Computed values

A Zr(Hf) center in HfNi2Si2 (P4/nmm) (1 of 8 replaced) was studied in WC, where its density of states N(E) averaged over approximately EF ± 0.4 eV equals 0.458 states/eV per atom.

Within PBEsol, a N(i)^× center in Mn2CoGe (P4/mmm) (periodic cell with 32 atoms) is found to have a density of states N(E) averaged over approximately EF ± 0.4 eV of 0.874 states/eV per atom, a spin polarisation near the Fermi level of -12.65 %, a total spin moment ms of the cell of 36.46 μ_B and a largest local spin magnetic moment μ_spin of 2.198 μ_B.

Within r2SCAN+SOC, a Hf(Sc) center in rock-salt scandium monosulphide (1 of 16 replaced) is found to have a density of states N(E) averaged over approximately EF ± 0.4 eV of 0.542 states/eV per atom.

A neutral Rh vacancy in RhAuCuZn (F-43m) (32-atom cell) was studied in HSE06, where its density of states N(E) averaged over approximately EF ± 0.4 eV equals 0.214 states/eV per atom.

Within MGGAC, a Li(Pd) center in Nb2Pd (P4/nmm) (1 of 8 replaced) is found to have a density of states N(E) averaged over approximately EF ± 0.4 eV of 0.796 states/eV per atom.

Within HSE06, a Ti(Pd)^× center in Ti2Pt3Pd3 (P63/mmc) (periodic cell with 48 atoms) is found to have a density of states N(E) averaged over approximately EF ± 0.4 eV of 0.259 states/eV per atom.

Within HSE06, a neutral Ge interstitial in Ca3In4Ge2 (P31m) (27-atom cell) is found to have a density of states N(E) averaged over approximately EF ± 0.4 eV of 0.302 states/eV per atom.

Within vdW-DF-C09, Rh substituting for Ir in Sr2IrNi (R3m) (1 in 7) is found to have a density of states N(E) averaged over approximately EF ± 0.4 eV of 1.169 states/eV per atom.

Within LDA, a Va(Sc)^× center (8-fold site) in Mg5Sc3 (Cmmm) (periodic cell with 32 atoms) is found to have a density of states N(E) averaged over approximately EF ± 0.4 eV of 0.893 states/eV per atom.

Within PBEsol, a neutral Ag vacancy in BaAg3Te3 (R-3) (28-atom cell) is found to have a density of states N(E) averaged over approximately EF ± 0.4 eV of 0.657 states/eV per atom.

A Mn(Rh) center (site 1 of 2) in La8Rh5Co (I-4) (1 of 10 replaced) was studied in PBEsol, where its density of states N(E) averaged over approximately EF ± 0.4 eV equals 0.703 states/eV per atom, its spin polarisation near the Fermi level equals -14.76 %, its total spin moment ms of the cell equals 2.798 μ_B and its largest local spin magnetic moment μ_spin equals 3.105 μ_B.

Within PBEsol, CaFe2Ni3 (P6/mmm) is found to have a density of states N(E) averaged over approximately EF ± 0.4 eV of 0.807 states/eV per atom, a spin polarisation near the Fermi level of -58.63 % and a largest local spin magnetic moment μ_spin of 2.700 μ_B.

A Va(V)^× center (next to 7 Mo and 7 V) in V3Mo2 (R-3m) (periodic cell with 35 atoms) was studied in HSE06, where its density of states N(E) averaged over approximately EF ± 0.4 eV equals 0.702 states/eV per atom.

Within HSE06, TaTiCo3Ru3 (Pm) is found to have a density of states N(E) averaged over approximately EF ± 0.4 eV of 0.725 states/eV per atom.

Within PBEsol, a Tl(Ga) center in SrIn6Ga2 (P4/mmm) (1 of 8 replaced) is found to have a density of states N(E) averaged over approximately EF ± 0.4 eV of 0.426 states/eV per atom.

Within PBEsol, a Ti(Sn)^× center in Ti3Sn (Pm-3n) (periodic cell with 32 atoms) is found to have a density of states N(E) averaged over approximately EF ± 0.4 eV of 1.445 states/eV per atom.

Within r²SCAN, a Pt(V)^× center in VRuCoPt (Pmmm) (periodic cell with 32 atoms) is found to have a density of states N(E) averaged over approximately EF ± 0.4 eV of 0.870 states/eV per atom.

Sc2SbS (Pnma) was studied in vdW-DF-cx, where its density of states N(E) averaged over approximately EF ± 0.4 eV equals 0.457 states/eV per atom.

A Va(Mg)^× center (8-fold site) in Mg4Au3Ga (P4/mmm) (periodic cell with 32 atoms) was studied in PBEsol (remark: doubtful), where its density of states N(E) averaged over approximately EF ± 0.4 eV equals 0.291 states/eV per atom.

Ta3Nb4C7 (R-3m) was studied in PBEsol, where its density of states N(E) averaged over approximately EF ± 0.4 eV equals 0.335 states/eV per atom, its Voigt–Reuss–Hill shear modulus equals 227.0 GPa, its Hill-averaged Young's modulus equals 554.2 GPa, its elastic constant C11 equals 620.2 GPa, its elastic constant C12 equals 163.2 GPa and its elastic constant C13 equals 208.1 GPa.

Ga substituting for Pt (6-fold site) in LaPt4Ni (P-31m) (1 in 24) was studied in SOGGA11, where its density of states N(E) averaged over approximately EF ± 0.4 eV equals 0.784 states/eV per atom.

A Zr(Ti) center in TiRhCu2 (I4/mmm) (1 of 9 replaced) was studied in r²SCAN, where its density of states N(E) averaged over approximately EF ± 0.4 eV equals 0.388 states/eV per atom.

A Pd(Pt) center (next to 6 Te) in mitrofanovite Pt3Te4 (8.33% Pd-doped) was studied in BEEF-vdW, where its density of states N(E) averaged over approximately EF ± 0.4 eV equals 0.353 states/eV per atom.

Within N12, La2CuGa4Al3 (P-4m2) (remark: doubtful: the average over energy may be far from the value at the Fermi level itself, and can even change the other way) is found to have a density of states N(E) averaged over approximately EF ± 0.4 eV of 0.376 states/eV per atom.

A N(i)^× center in YPdAl5 (P4/mmm) (periodic cell with 28 atoms) was studied in HSE06, where its density of states N(E) averaged over approximately EF ± 0.4 eV equals 0.237 states/eV per atom.

Within r²SCAN, a Va(In)^× center in ScCu9In2 (C2/m) (periodic cell with 36 atoms) is found to have a density of states N(E) averaged over approximately EF ± 0.4 eV of 0.443 states/eV per atom.

Within MS1, AuCu2GaS4 (I-42m) is found to have a density of states N(E) averaged over approximately EF ± 0.4 eV of 0.576 states/eV per atom.

Within OFR2, TaNb5 (F-43m) is found to have a density of states N(E) averaged over approximately EF ± 0.4 eV of 0.985 states/eV per atom and a mixing enthalpy (reference states: Nb and Ta, both in space group Fd-3m) of -16.64 meV/atom.

A Br(O) center in GdCu2O4 (I41/a) (1 of 16 replaced) was studied in HSE06, where its density of states N(E) averaged over approximately EF ± 0.4 eV equals 0.025 states/eV per atom, its spin polarisation near the Fermi level equals 99.16 %, its total spin moment ms of the cell equals 33 μ_B and its largest local spin magnetic moment μ_spin equals 6.946 μ_B.

Within r²SCAN, BaScB2O6 (R-3) is found to have a density of states N(E) averaged over approximately EF ± 0.4 eV of 0.459 states/eV per atom.

A Va(Ta)^× center in Ta2WV3C6 (C2/m) (periodic cell with 24 atoms) was studied in PBEsol, where its density of states N(E) averaged over approximately EF ± 0.4 eV equals 0.417 states/eV per atom.

Within PBEsol, a Va(Ta)^× center in Hf2TaAu (P4/mmm) (periodic cell with 32 atoms) (remark: doubtful: it relaxed to a cell whose proportions differ from the given one's by over 8%) is found to have a density of states N(E) averaged over approximately EF ± 0.4 eV of 0.964 states/eV per atom.